Computed values

## H interstitial near the interfaces of a ZrO₂/SiO₂/Si(001) gate stack, 1.0 Å into the amorphous ZrO2 from interface 3, the second interface of SiO2 with ZrO2, bonded to 1 O at charge +1, bonded to 2 Zr at charge -1, Fermi level at the VBM of Si, against H2 molecules
hybrid DFT (HSE06) results
remark: one site in one model; not checked against measurements
formation energy (charge +1): -0.13 eV

## transition state of the gas-phase silylation Co(acac)2 + SiHCl3 → Co(SiCl3)(acac) + Hacac, quartet path; Hacac: acetylacetone (enol), acac: acetylacetonate
ωB97X-D3(BJ) results
H-O distance (forming bond): 1.23 Å
H-O Mayer bond order (forming bond): 0.36

## aqueous cleavage of the In-O bond of In(OH)2(H2O)-OZn(OH)(H2O)2 (a cluster model of an oxide of In, Ga, Zn or Sn, such as IGZO or ITO) by oxalic acid, 3 additional explicit waters, etchant concentration 1 mol/L, via initial coordination of the entering group to the metal
r²SCAN-D4/SMD//B3LYP-D4 results
remark: this method missed its lab check; a structure keeps a stray imaginary mode; includes the metal's uptake of water; the metal may hold too few waters; forms with a further bridge, which can be much lower, were left out
Gibbs energy of the product complex relative to the separated reactants (25 °C): -104.9 kJ/mol

## wurtzite AlN with O on 6.25% of the anion sites and compensating vacancies on 2.08% of the cation sites, (0001) film at 0% biaxial strain, Al47N45O3 cell, uniform polarization reversal through the layered hexagonal structure
DFT-PBEsol results
remark: not checked against measurements
switching barrier: 365.5 meV per formula unit
energy of the reversed state relative to the start, with the dopants left in place: 0.0 meV per formula unit

## adsorbate-free W (110) facet, C atom (bonded to 2 H, C and Al, and to W of the surface; C-C 1.53 Å, C-Al 1.99 Å, C-surface W 2.77 Å; one of 2 alike) of intact adsorbed AlEt3, 0.88 nm⁻² coverage
PBEsol ΔSCF on r²SCAN+rVV10 geometries results
remark: not checked against measurements; at best metastable, as a reacted form is lower
core-level C 1s binding-energy shift (relative to C bonded to 2 H, C and Al in gaseous AlEt3, after adding the adsorbate-free surface's work function): -0.89 eV

## HfO2 (Pca21), Sr on Hf's site next to Ta on Hf's site, charge -2, spin 1/2, about C1 symmetry, nucleus: Sr with 8 O at 2.27 to 3.05 Å, part of the defect, 3.7 Å from the atom with the most spin
DD-PBE0 on HSE06 geometries results
remark: the electron may be partly the host's own
net spin on the atom (in its Voronoi cell): 0.000 electrons

## aqueous cleavage of the P-O bond of PO(OH)2-OPO(OH)2 (a cluster model of phosphosilicate glass) by F⁻, 3 additional explicit H₂O, etchant at 1 mol L⁻¹, associative reaction path
ωB97M-V/SMD//B3LYP-D4 results
remark: this method missed its lab check
Gibbs energy of the reactant complex relative to the separated reactants (25 °C): -56.4 kJ/mol

## amorphous 2:3:1 indium-gallium-zinc oxide, Ga atom (bonded to 5 O; 3.80 Å from the defect) at an O vacancy holding one H (charge +1; as H on metal; the missing O was bonded to 1 In, 1 Ga and 1 Zn; nearest metals In at 1.7 Å, Zn at 2.1 Å, Ga at 2.4 Å, In at 3.2 Å and In at 3.4 Å)
DFT (r2SCAN) results
remark: not checked against measurements; a learned potential made the glass; includes a lasting rearrangement of the glass; without the cell's charged background, about 0.2 eV higher per unit of positive charge; with the core hole its sign may differ
initial-state Ga 1s binding-energy shift (relative to its element's mean in the defect-free film): 0.20 eV
initial-state Ga 1s binding-energy shift (relative to the same atom without the defect): -0.21 eV

## reaction MoCp(CO)2(NO)* → Mo(CO)2(NO)* + (Cp)* on Mo(321) precovered with 10.8 H per nm², in-plane cell area 1.67 nm²
RPBE//rev-vdW-DF2 results
remark: an adsorbed state may be short-lived; the barrier may be far too high, as the path may not begin at the reactant's lowest pose; only an estimate, as no saddle converged
activation barrier from the adsorbed reactant: 2.61 eV

## Ta diffusion along the coincidence interface of Rh(111) with Ti-terminated TiN(111), matched at 16:13 surface cells, rotated by 13.9°, TiN strained by -0.4% and -0.4%
RPBE results
remark: the same calculation in r2SCAN missed its lab check; an idealized interface; metastable, as the host can rebuild around the defect
activation energy including any defect formation (along [-101]): 3.06 eV
activation energy including any defect formation (along [1-21]): 3.06 eV
activation energy in the easiest direction minus the bulk's: -0.39 eV
activation energy in the easiest direction minus the bulk's, plus the segregation energy: -0.24 eV

## interstitial H atom near the interface of a Si₄O₅N₂ layer on Si(001), position 0.0 Å into a-Si₄O₅N₂ from interface 1, 1 Si nearest neighbours at charge +1, 1 Si nearest neighbours at charge -1, EF at the top of the Si valence band, chemical potential set by H₂ molecules
hybrid DFT (HSE06) results
remark: one site in one model; includes a wider rearrangement of the stack; not checked against measurements
formation energy (charge +1): -0.15 eV

## non-crystalline InGaZnO₄, O atom (bonded to 3 In and 1 Zn; 3.35 Å from the defect) at an O vacancy (charge +2; the missing O was bonded to 2 In and 2 Ga; nearest metals In at 2.2 Å, Ga at 2.3 Å, Ga at 2.4 Å, In at 2.7 Å and Ga at 3.3 Å)
LAK on r²SCAN geometries results
remark: such values missed their lab check; a learned potential made the glass
quadrupole coupling C_Q of ¹⁷O: -1.38 MHz

## OH-terminated monoclinic ZrO₂(001) (7.5 bridging OH nm⁻²), band of the symmetric C-H stretch of CH3 bonded to Si (3 modes per cell) at the reacting site after the step O-H* + SiMe3(NMe2) → O-SiMe3* + HNMe2, in-plane cell area of 1.1 nm²
r²SCAN+rVV10 results
remark: such values missed their lab check in r2SCAN+rVV10; the product may have lower forms
harmonic wavenumber of the band's lowest mode: 3001 cm-1
harmonic wavenumber of the band's highest mode: 3007 cm-1

## Ge(110) with a monolayer of H (one on each outermost Ge atom), etch step (*Ge)(*GeH)2GeF + HF(g) → (*GeH)2GeF2 + *GeH (HF breaking the Ge-Ge back bond), simulation cell of 1.36 nm²
r²SCAN+rVV10 results
remark: its k-points omit Γ, so the gap may be too wide
calculated gap of the thin slab with its surface states (before the step): 2.13 eV
calculated gap of the thin slab with its surface states (at the transition state): 1.80 eV
calculated gap of the thin slab with its surface states (with the products adsorbed): 2.15 eV

## C (Fd-3m), Ge on C's site next to N on C's site, charge 0, spin 1/2, about Cs symmetry, nucleus: C with 4 C at 1.54 to 1.55 Å, 2.52 Å from the atom with the most spin, mean of 2 alike
r²SCAN on HSE06 geometries results
net spin on the atom (in its Voronoi cell): 0.010 electrons

## Cl-modified Si(100) (10.2 Cl nm⁻² added to the bare p(2×2) buckled-dimer reconstruction), one impact of a neutral 50 eV Ar atom, incidence angle 0° from the normal, aiming point displaced 0.1 Å from the centre of the widest gap between the outermost atoms, closest approach of the incident line 0.29 Å to Cl 1.1 Å down and 0.60 Å to Si 3.0 Å down from the top, substrate temperature 0 K, depths taken below the uppermost host atom, with negative values above it
r²SCAN molecular dynamics results
remark: one trajectory, not a mean
distance from the projectile to its nearest atom (at 35.3 fs): 3.03 Å
distance from the projectile to its nearest atom (at 52.4 fs): 2.48 Å
distance from the projectile to its nearest atom (at 123.2 fs): 2.94 Å
distance from the projectile to its nearest atom (at 206.6 fs): 3.62 Å
distance from the projectile to its nearest atom (at 290.3 fs): 3.89 Å
distance from the projectile to its nearest atom (at 374.3 fs): 3.82 Å